Q: What does PBE give for cadmium aluminum indium oxide (CdAlInO4) (space group #74)?
A: The conduction-band effective mass is 0.21 m_0.

Q: What does PBE give for a (010) film of ZrSi (about 8 Å thick, with Al for the outermost Si)?
A: The average nearest-neighbor distance is 2.623 Å, the height difference Δz between the highest and lowest atoms is 6.202 Å and the separation between a replacement atom and the closest atom in the rest of the thin film is 2.602 Å.

Q: What does PBE give for the (110) face of scandium gold germanide (ScAuGe) (space group #216) (4.4 Å film)?
A: The surface energy is 1.20 J m-2.

Q: What does PBE0 give for SeS2 (space group #5) (remark: doubtful: it includes the strain energy of another functional's geometry)?
A: The alloy formation energy referenced to the P3121 phases of selenium and sulfur is 35.12 meV per atom.

Q: What does HSE06 give for the (11-20) face of indium sulfide (In2S3) (space group #148) (9.7 Å film)?
A: The CBM depth below vacuum is 5.03 eV.

Task: estimate the PBEsol result for As31Te (space group #160).
Answer: lattice parameter a 15.17 Å and c-axis lattice parameter 10.25 Å

Task: estimate the r2SCAN+D4 result for MgZnO2 (space group P4/mmm).
Answer: calculated band gap Eg 2.38 eV
Experimentally, Mg0.5Zn0.5O (alloy) has a band gap of 4.5 eV (film).

Task: estimate the PBE result for the (11-20) surface of Y2ScInN4 (space group R-3m) (5.0 Å film) (remark: doubtful: it includes the strain energy of another functional's geometry).
Answer: surface energy 2.18 J m-2

Q: What does LDA give for titanium niobium germanide (TiNbGe4) (space group #22)?
A: The near-Fermi-level density of states (DOS, window half-width ≈ 0.4 eV) is 0.371 states/eV per atom.

Task: estimate the WC result for the (110) surface of NbP (space group I41md) (7.0 Å film) (remark: doubtful: it includes the strain energy of another functional's geometry).
Answer: surface energy 2.53 J m-2

Q: What does PBEsol give for intermetallic PtAu3Ag (space group #1)?
A: The formation energy from the elements is -0.01 eV/atom.

Q: What does PBEsol give for the (001) C49 TiSi2 surface (space group #63) (7.1 Å film)?
A: The near-Fermi-level density of states (DOS, window half-width ≈ 0.2 eV) is 0.447 states/eV per atom.

Q: What does rev-vdW-DF2 give for an isolated sheet of SnSb2Te4 (space group #166) (1 layer)?
A: The ionization energy is 5.11 eV.

Q: What does PBE give for a V_Ge^{0} center in GeSi2O6 (space group #5) (36-atom cell)?
A: The net spin magnetisation per cell is 3.999 Bohr magnetons and the maximum spin magnetic moment on a single atom is 0.721 Bohr magnetons.

Q: What does PBEsol give for the (010) face of tungsten ruthenium oxide (WRuO4) (space group #65) (3.4 Å film)?
A: The work function is 5.82 eV.

Q: What does r2SCAN give for W3Ti5Si6Ge2 (space group #25)?
A: The lattice parameter a is 3.106 Å, the b lattice parameter is 7.958 Å and the c-axis lattice parameter is 9.714 Å.

Task: estimate the LDA result for the (11-20) face of hafnium vanadium nitride (HfVN2) (space group #187) (5.3 Å film).
Answer: near-Fermi-level density of states (DOS, window half-width ≈ 0.2 eV) 0.512 states/eV per atom

Q: What does HSE06@PBE give for an isolated sheet of BN (space group #187) (2 layers) (remark: doubtful)?
A: The ionization energy is 6.68 eV.

Q: What does HSE06@PBE give for an isolated sheet of AgP2BiSe6 (space group #148) (1 layer) (remark: doubtful)?
A: The CBM depth below vacuum is 3.72 eV.

Q: What does PBE give for HfNiSi (space group F-43m)?
A: The calculated band gap Eg is 0.74 eV.

Q: What does LDA give for scandium yttrium oxide (ScYO3) (space group #12)?
A: The calculated band gap Eg is 3.75 eV.
As measured, ScYO3 (phase not stated) has a band gap of 5.8 eV (film, co-sputtered on Ge).

Task: estimate the r2SCAN result for the (11-20) Nb2SC MAX phase surface (4.9 Å film).
Answer: work function 3.84 eV

Task: estimate the PBE result for TiSnSi2O8 (space group #156) (remark: doubtful: it includes the strain energy of another functional's geometry).
Answer: formation energy from the elements -2.45 eV/atom

Q: What does PBE give for the (11-20) face of indium gallium aluminum arsenide (InGa2AlAs4) (space group #160) (4.1 Å film)?
A: The surface energy is 0.42 J m-2.